Calculations on the reaction [C4H11O2Si]* + Mo(CO)6 → [C4H11O2Si]Mo(CO)5* + CO at a full inhibitor layer of butyltrihydroxysilane (bound by Si(nBu)(OH)3 + H* → SiC4H11O2* + H2O; 2.8 per nm²) on non-crystalline SiO2 with 4.1 surface OH groups per square nanometer (1.45 nm² cell) with r2SCAN+rVV10 (remark: an unconfirmed saddle; one patch of a glass that a learned potential made; the slab has a lower form) yield a Bader charge on the reacting O atom in the transition state of -1.50 e, a Bader charge on the reacting Mo atom in the transition state of 1.47 e and a Bader charge on the reacting C atom in the transition state of 1.12 e.
With r2SCAN+rVV10, we obtain for the reaction O-H* + WCl5 → O-WCl4* + HCl at a full inhibitor layer of (dimethylamino)trimethylsilane (bound by SiMe3(NMe2) + H* → SiC3H9* + C2H7N; 2.7 per nm²), less one molecule per cell, on non-crystalline Al2O3 with 7.2 surface OH groups per square nanometer (1.11 nm² cell) (remark: an unconfirmed saddle; one patch of a glass that a learned potential made; the slab has a lower form) a Bader charge on the reacting O atom in the transition state of -0.96 e, a Bader charge on the reacting H atom in the transition state of 0.45 e, a Bader charge on the reacting W atom in the transition state of 2.37 e and a Bader charge on the reacting Cl atom in the transition state of -0.50 e.
With r2SCAN+rVV10, we obtain for the reaction [C2H3O2]* + HfCl4 → Cl* + [C2H3O2]HfCl3* at a full inhibitor layer of acetic acid (bound by AcOH + OH* → C2H3O2* + H2O; 6.7 per nm²), less one molecule per cell, on non-crystalline HfO2 with 6.7 surface OH groups per square nanometer (1.19 nm² cell) (remark: an unconfirmed saddle; one patch of a glass that a learned potential made) a Bader charge on the reacting O atom in the transition state of -1.31 e and a Bader charge on the reacting Cl atom in the transition state of -0.66 e.